First-principles data

monoclinic Sc<sub>2</sub>GeSiO<sub>7</sub> in Cm by PBEsol (remark: doubtful: it includes the strain energy of another functional's geometry) => formation energy -2.9 eV/atom
rhombohedral HfWC<sub>2</sub> in R-3m by PET-OMat-S (machine-learned potential) => formation energy -0.5 eV/atom
tetragonal Pb<sub>2</sub>AgCsI<sub>6</sub> in P4/mmm by PET-OMAD-S (machine-learned potential) => formation energy -0.6 eV/atom
PtNbSe2Te2 in P3m1 by rev-vdW-DF2 => formation energy -0.3 eV/atom
CdZn5S6 in Amm2 by PBE+D3(BJ) => formation energy -0.5 eV/atom
tetragonal ordered Hf<sub>0.5</sub>Zr<sub>0.5</sub>Ga<sub>3</sub> in I4mm by RPBE (remark: doubtful: it includes the strain energy of another functional's geometry) => formation energy -0.4 eV/atom
In4PAs3 in Amm2 by PBEsol+D3(BJ) => formation energy -0.1 eV/atom
trigonal Ga<sub>2</sub>InLuO<sub>6</sub> in P-3m1 by PBE => formation energy -2.2 eV/atom
monoclinic CoPtGeSi in P2<sub>1</sub>/m by LDA (remark: doubtful: it includes the strain energy of another functional's geometry) => formation energy -0.6 eV/atom
orthorhombic SnGe<sub>2</sub>SeTe<sub>2</sub> in Imm2 by revPBE (remark: doubtful: it includes the strain energy of another functional's geometry) => formation energy -0.2 eV/atom
LiGaO2 in P3m1 by MACE-MPA-0 (machine-learned potential) => formation energy -2.0 eV/atom
cubic LaBa<sub>2</sub>AsO<sub>6</sub> in Fm-3m by r2SCAN (remark: doubtful: it includes the strain energy of another functional's geometry) => formation energy -2.8 eV/atom